Formula & Symmetry & System & Method & Remark & Result \\
\hline
W3SnS4Se4 & Pmm2 & - & GFN1-xTB (tight binding) & doubtful: it relaxed to a cell whose proportions differ from the given one's by over 8% & density of states within about 0.4 eV of the Fermi level 0.217 states/eV per atom; shear modulus (Hill average) 23.46 GPa; Young's modulus (Hill average) 61.69 GPa \\
HfSe2 & P63/mmc & - & LDA & - & bulk modulus 46 GPa \\
Ga2AlPAs2 & I-4m2 & +1.5% [100] uniaxial strain, lateral dimensions fixed & PBEsol & - & mean distance to the nearest neighbour 2.420 Å; shortest distance from P to its first shell of neighbours 2.387 Å; longest distance from P to its first shell of neighbours 2.400 Å \\
PbSiGe2 & P3m1 & at 3 gigapascals & PW91 & - & density of states at the Fermi level 0.216 states/eV per atom; mean Fermi velocity 4.431 10⁵ m/s \\